Calculated properties

Crystal & System & Theory & Remark & Energy relative to 0.5 anatase TiO2 + 0.5 rutile GeO2 [meV per formula unit] \\
\hline
TiO$_{2}$/GeO$_{2}$ superlattice (anatase structure, (100) orientation) & alternating 1 and 1 cation planes, zero stress & DFT-PBEsol & not checked against measurements & 134.7 \\